Relaxed structures from a DFT study of the ligand transfer F* + HCl → Cl* + HF, which hands Cl to a top Hf atom (originally bonded to 6 F) on HfF4(100)

They can include metastable forms and reference structures, such as a clean host or a free molecule. Learned potentials proposed many of the starting structures, and made any amorphous part.

A slab (ClF128HHf32), relaxed in r2SCAN+rVV10 with the first 54 atoms held:
162
Lattice="12.5099 0 0 -3.1301 12.1119 0 0 0 27.5" pbc="T T F"
F 6.862 3.337 6
F -0.847 4.198 6.009
F -0.958 9.393 6
F 3.844 10.254 6.009
F 12.185 1.041 6.611
F 3.534 3.062 6.595
F 4.365 7.097 6.611
F 8.224 9.118 6.595
F 9.27 5.714 6.898
F 1.45 11.769 6.898
F 7.005 0.626 7.086
F -0.815 6.682 7.086
F 9.272 3.13 7.294
F 1.452 9.186 7.294
Hf 7.364 2.529 7.61
Hf 10.753 4.718 7.566
Hf -0.456 8.585 7.61
Hf 2.933 10.774 7.566
F 1.586 2.205 8.095
F 6.276 8.261 8.095
F 4.196 5.037 8.199
F 8.885 11.093 8.199
F 5.468 2.561 8.308
F 10.158 8.617 8.308
F 11.482 2.902 8.389
F 3.661 8.958 8.389
Hf -0.117 1.059 8.47
Hf 3.429 3.119 8.461
Hf 4.573 7.115 8.47
Hf 8.118 9.175 8.461
F 7.421 4.031 8.985
F -0.319 5.206 9.028
F -0.399 10.087 8.985
F 4.371 11.262 9.028
F 1.973 4.347 9.243
F 6.662 10.404 9.243
F 10.512 0.708 9.254
F 3.602 1.217 9.28
F 8.157 1.512 9.276
F 6.129 6.044 9.302
F 2.691 6.764 9.254
F 8.292 7.274 9.28
F 0.337 7.568 9.277
F -1.691 12.1 9.302
F 9.638 5.04 9.384
F 1.818 11.096 9.384
F 0.243 1.979 10.409
F 4.248 3.604 10.396
Hf 7.881 5.522 10.368
Hf 1.084 5.927 10.354
F 4.932 8.034 10.409
F 8.938 9.661 10.396
Hf 0.06 11.578 10.368
Hf 5.774 11.983 10.354
F 7.154 0.311 11.406
F 0.604 4.2 11.444
F 6.291 4.6 11.409
F 2.77 5.396 11.419
F -0.657 6.368 11.42
F -1.543 10.655 11.413
F 7.461 11.456 11.436
F 4.66 0.397 11.499
F 2.283 0.916 11.52
F 9.438 1.515 11.511
F 8.666 3.915 11.467
F 9.362 6.442 11.505
F 6.981 6.986 11.506
F 1.626 7.573 11.515
F 0.833 9.97 11.46
F 5.299 10.263 11.472
Hf 0.917 2.273 12.333
Hf 4.387 4.428 12.307
F 4.686 6.446 12.321
Hf 5.605 8.325 12.332
Hf 9.074 10.48 12.317
F -0.005 0.386 12.362
F 2.787 3.079 12.356
F 7.471 9.142 12.363
F 5.173 2.572 12.724
F 11.425 2.564 12.712
F 3.616 8.637 12.736
F 9.857 8.625 12.743
Hf 5.956 0.714 13.105
F 7.561 2.059 13.102
Hf 9.436 2.869 13.123
F 10.354 4.748 13.075
Hf 10.659 6.765 13.123
F -0.267 8.125 13.105
Hf 1.609 8.924 13.125
F 2.507 10.813 13.058
F 0.898 3.626 13.915
F 5.706 4.761 13.909
F -2.126 10.814 13.922
F 4.474 11.813 13.917
F 4.021 0.522 13.992
F 9.735 0.96 14.001
F 1.621 1.223 14.026
F 8.102 4.182 14.018
F 3.191 4.899 13.97
F -0.209 5.798 13.956
F 8.729 6.57 13.972
F 1.932 7.037 14.019
F 6.297 7.254 13.987
F 5.627 9.642 13.991
F 0.252 10.245 14.006
F 7.866 10.905 14.04
F 6.079 1.438 15.025
F 10.186 3.187 15.047
F 2.32 9.278 15.034
Hf 1.456 5.261 15.084
Hf 7.165 5.693 15.075
F -1.738 7.506 15.072
Hf 6.097 11.341 15.069
Hf -0.666 11.74 15.086
F 2.297 3.634 16.027
F 8.29 0.765 16.144
F -0.172 4.441 16.133
F -2.445 12.089 16.114
F 6.748 3.927 16.172
F 8.904 5.243 16.212
F 5.415 6.035 16.153
F 0.554 6.845 16.17
F 7.536 7.323 16.242
F -1.119 9.947 16.199
F 4.492 10.475 16.155
F 1.056 11.26 16.204
F 10.598 0.104 16.376
F 2.815 1.158 16.426
F 2.825 6.018 16.437
F 6.89 9.844 16.354
Hf 6.86 2.024 16.976
Hf 10.458 4.125 16.976
Hf -0.88 8.045 16.994
Hf 2.628 10.165 16.981
F 4.864 2.449 17.068
F 3.491 8.274 17.063
F 11.546 2.322 17.156
F 8.791 2.897 17.224
F 6.17 0.086 17.321
F -1.576 6.113 17.346
F 9.598 8.364 17.262
F 0.947 8.999 17.307
Hf 12.025 0.473 17.788
Hf 4.271 6.523 17.844
Hf 2.888 2.687 17.874
Hf 7.689 8.713 17.876
F 5.729 8.02 17.956
F 8.838 10.574 17.966
F 3.909 4.505 18.097
F 1.27 1.18 18.389
F 1.429 3.75 18.498
F 6.866 2.188 18.838
F 10.493 4.043 18.845
F 6.002 5.687 18.793
F 7.938 6.92 18.815
F 2.823 10.116 18.843
H 6.918 6.228 18.873
F -0.907 8.186 18.868
F 11.001 0.621 19.35
F 3.624 1.958 19.442
F 7.219 9.445 19.543
Cl 3.144 6.939 19.818

A slab (ClF128HHf32), relaxed in r2SCAN+rVV10 with the first 54 atoms held:
162
Lattice="12.5099 0 0 -3.1301 12.1119 0 0 0 27.5" pbc="T T F"
F 6.862 3.337 6
F -0.847 4.198 6.009
F -0.958 9.393 6
F 3.844 10.254 6.009
F 12.185 1.041 6.611
F 3.534 3.062 6.595
F 4.365 7.097 6.611
F 8.224 9.118 6.595
F 9.27 5.714 6.898
F 1.45 11.769 6.898
F 7.005 0.626 7.086
F -0.815 6.682 7.086
F 9.272 3.13 7.294
F 1.452 9.186 7.294
Hf 7.364 2.529 7.61
Hf 10.753 4.718 7.566
Hf -0.456 8.585 7.61
Hf 2.933 10.774 7.566
F 1.586 2.205 8.095
F 6.276 8.261 8.095
F 4.196 5.037 8.199
F 8.885 11.093 8.199
F 5.468 2.561 8.308
F 10.158 8.617 8.308
F 11.482 2.902 8.389
F 3.661 8.958 8.389
Hf -0.117 1.059 8.47
Hf 3.429 3.119 8.461
Hf 4.573 7.115 8.47
Hf 8.118 9.175 8.461
F 7.421 4.031 8.985
F -0.319 5.206 9.028
F -0.399 10.087 8.985
F 4.371 11.262 9.028
F 1.973 4.347 9.243
F 6.662 10.404 9.243
F 10.512 0.708 9.254
F 3.602 1.217 9.28
F 8.157 1.512 9.276
F 6.129 6.044 9.302
F 2.691 6.764 9.254
F 8.292 7.274 9.28
F 0.337 7.568 9.277
F -1.691 12.1 9.302
F 9.638 5.04 9.384
F 1.818 11.096 9.384
F 0.243 1.979 10.409
F 4.248 3.604 10.396
Hf 7.881 5.522 10.368
Hf 1.084 5.927 10.354
F 4.932 8.034 10.409
F 8.938 9.661 10.396
Hf 0.06 11.578 10.368
Hf 5.774 11.983 10.354
F 7.158 0.306 11.416
F 6.286 4.6 11.424
F 2.773 5.401 11.427
F -0.67 6.375 11.402
F -1.533 10.65 11.411
F 7.47 11.454 11.406
F 4.666 0.4 11.501
F 2.284 0.912 11.522
F 9.438 1.509 11.524
F 8.668 3.914 11.459
F 0.6 4.207 11.456
F 9.35 6.445 11.506
F 6.974 6.974 11.528
F 1.615 7.574 11.505
F 0.848 9.972 11.455
F 5.304 10.257 11.45
F 0 0.392 12.34
Hf 0.912 2.276 12.333
F 2.78 3.076 12.331
Hf 4.384 4.426 12.317
Hf 5.603 8.323 12.335
Hf 9.072 10.484 12.305
F 4.683 6.446 12.354
F 7.472 9.135 12.372
F 11.422 2.574 12.727
F 3.604 8.637 12.695
F 9.859 8.629 12.737
F 5.165 2.58 12.755
Hf 5.962 0.714 13.111
F 7.549 2.072 13.095
Hf 9.425 2.874 13.13
F 10.341 4.756 13.087
Hf 10.655 6.769 13.11
F -0.264 8.129 13.102
Hf 1.615 8.923 13.119
F 2.516 10.812 13.074
F 0.914 3.605 13.948
F -0.186 5.791 13.898
F 5.569 9.671 13.924
F -2.135 10.823 13.917
F 4.465 11.833 13.948
F 4.028 0.537 13.985
F 9.72 0.985 14.031
F 1.617 1.219 14.021
F 8.079 4.211 13.994
F 3.173 4.828 13.991
F 5.679 4.788 13.954
F 8.706 6.59 13.992
F 1.944 7.029 13.981
F 0.262 10.26 13.975
F 7.854 10.984 13.95
F 6.269 7.275 14.062
F 6.1 1.436 15.043
F -1.724 7.463 15.042
F 2.332 9.253 15.048
F 10.143 3.199 15.055
Hf 1.439 5.292 15.071
Hf 7.164 5.702 15.107
Hf 6.112 11.312 15.066
Hf -0.66 11.735 15.058
F 7.042 9.72 15.977
F -0.225 4.481 16.116
F 0.53 6.853 16.149
F -1.088 9.967 16.137
F 8.347 0.752 16.177
F 2.119 3.676 16.226
F 6.782 3.871 16.154
F 8.906 5.206 16.207
F 4.524 10.439 16.18
F 1.078 11.285 16.176
F -2.395 12.104 16.152
F 5.447 5.934 16.334
F 2.892 6.049 16.282
F 2.863 1.189 16.376
F 7.556 7.225 16.397
F 7.491 12.103 16.429
Hf 6.924 1.998 16.974
Hf 10.461 4.124 16.98
Hf -0.941 8.071 16.979
F 9.558 8.492 17.032
Hf 2.614 10.179 16.993
F 11.504 2.288 17.067
F 4.882 2.399 17.058
F 6.205 0.079 17.318
F 8.815 2.89 17.307
F 3.478 8.324 17.253
F 0.911 9.016 17.267
F 10.886 6.142 17.366
Hf 12.03 0.47 17.804
Hf 3 2.631 17.838
Hf 7.639 8.854 17.827
Hf 4.24 6.528 17.896
F 3.937 4.449 18.009
F 5.786 7.919 17.956
F 9.022 10.608 18.126
F 1.249 1.418 18.283
F 6.579 10.31 18.498
F 6.826 2.196 18.832
F 10.678 4.018 18.839
F -1.03 8.294 18.837
F 1.635 3.846 18.907
F 2.634 10.191 18.868
H 1.784 4.914 19.054
Cl 2.013 6.518 19.147
F 11.176 0.788 19.435
F 3.655 1.819 19.393
F 8.185 7.936 19.373
F 5.016 6.145 19.564
